## monoclinic Sr₂SnH₈ in C2/m, -2% biaxial strain parallel to (001)
DFT-PBEsol results
calculated band gap: 2.09 eV

## orthorhombic CrFCl₂ in Immm, +2% biaxial strain parallel to (001)
vdW-DF-C09 results
calculated band gap: 0.58 eV

## monoclinic Fe₃Mn₂Pt₄Au₃ in P2/m
DFT-r2SCAN results
calculated band gap: 0.00 eV

## rhombohedral Na₃VTe₄ in R3m, under 3 GPa
DFT-r2SCAN results
calculated band gap: 0.18 eV

## Ag5Cu3 in P2/m, +1.6% biaxial strain in the (001) plane
DFT-HSE06 results
calculated band gap: 0.00 eV

## monoclinic C₁₆H₂₄F₄CuN₂ in C2
DFT-r2SCAN results
calculated band gap: 2.43 eV

## monoclinic C₄H₄As₈ in P2₁/c
HSE06+D3(BJ) results
calculated band gap: 0.85 eV

## TiW2CrN2 in P4mm
DFT-HSE06 results
calculated band gap: 0.00 eV

## triclinic SrCa₂In₂As₄ in P-1, P-1 ordering
B3PW91 results
calculated band gap: 1.17 eV

## cubic SrNbF₆ in Fm-3m, uniaxial strain ε = -1.2% along [110]
DFT-r2SCAN results
calculated band gap: 0.00 eV

## monoclinic Pd₅Ni in C2/m, with the lattice vectors of Pd₅Au
DFT-HSE06 results
calculated band gap: 0.00 eV

## C6H8N2O2 in P21/c
DFT (LDA) results
remark: doubtful: it relaxed to a cell whose proportions differ from the given one's by over 8%
calculated band gap: 2.16 eV

## BiAsTe3 in P21/m
GLLB-SC results
calculated band gap: 1.01 eV

## ThCr2Si2-type BaCu₂S₂
DFT-PBEsol results
calculated band gap: 0.37 eV
experimental value: BaCu2S2 (phase not stated): band gap 2.3 eV

## rhombohedral zinc telluride (ZnTe) in R-3m
r²SCAN+D3(BJ) results
calculated band gap: 1.25 eV
experimental value: ZnTe (F-43m): band gap 2.3 eV (300 K)

## SrCaMg4Cu4 in P-1
DFT-PBEsol results
calculated band gap: 0.00 eV

## rhombohedral CdGeCl₆ in R-3
DFT-PBEsol results
calculated band gap: 1.59 eV

## trigonal SnSeO in P3₁, +1% (0001) biaxial strain, out-of-plane dimension fixed
mTASK results
calculated band gap: 2.39 eV

## Zn2GeTiP4 in I-4
DFT-r2SCAN results
calculated band gap: 0.69 eV

## trigonal K₂AlF₆ in P-3m1, under 15 GPa
LAK results
calculated band gap: 0.00 eV

## monoclinic C₁₆F₈I₂ in P2₁/c, under 6 GPa
DD-r²SCANH results
calculated band gap: 3.38 eV

## monoclinic Sc₅HfN₆ in C2/m, under uniaxial strain of -1.5% in the [100] direction, other dimensions fixed
DFT-HSE06 results
calculated band gap: 0.00 eV

## orthorhombic Co₃PdPt₂ in Amm2, ISPIN = 1
DFT-r2SCAN results
calculated band gap: 0.00 eV

## trigonal CsKTeF₆ in P312
AK13 results
calculated band gap: 5.02 eV

## trigonal cadmium sulphide (CdS) in P3m1
DFT (LDA) results
calculated band gap: 1.02 eV
experimental value: CdS (wurtzite, P63mc): band gap 2.41 eV (direct)

## monoclinic ordered In₀.₅GaAl₀.₅PN in P2
LAK results
remark: doubtful: so small a gap may close between the k-points
calculated band gap: 0.06 eV

## cubic Cs₂AuRhF₆ in Fm-3m, with the lattice vectors of Cs₂AgRhF₆
DFT-HSE06 results
calculated band gap: 2.86 eV

## Sb4Ta2O11 in P-1
mBJ results
calculated band gap: 3.51 eV

## monoclinic Co₂Nb₃Ge₄ in C2/m
DFT-HSE06 results
calculated band gap: 0.00 eV

## monoclinic ZrSnS₄ in C2/m
r²SCAN+D3(BJ) results
calculated band gap: 0.35 eV

## molybdite (molybdenum(VI) oxide), +1.6% biaxial strain parallel to (100)
DFT-HSE06 results
calculated band gap: 3.46 eV
experimental value: unstrained MoO3 (Pnma): optical gap 3.05 eV (approximate)

## monoclinic mercury(II) molybdate (HgMoO₄) in C2/c
TASK results
calculated band gap: 2.90 eV